Simulation summary

monoclinic Bi4Te4SeS (P2/m, no. 10) / LDA (remark: without LO-TO splitting) / highest-frequency Γ mode without LO–TO splitting 181 cm-1
cubic MgLu2Zn (Fm-3m, no. 225) / WC (remark: without LO-TO splitting) / highest-frequency Γ mode without LO–TO splitting 268 cm-1